Simulation summary

crystal	system	functional	remark	E$_{TS}$(covered) − E$_{TS}$(clean), both relative to the gas phase [eV]
conversion of adsorbed CH$_3$CH(CH$_3$)OH to adsorbed CH$_3$CH(CH$_2$)OH plus adsorbed hydrogen on Ru(0001) covered beforehand by 1.3 DMBD per nm²	1.59 nm² cell, dmbd: 2,3-dimethylbutadiene	RPBE//rev-vdW-DF2	the clean surface's cell may differ in width	0.43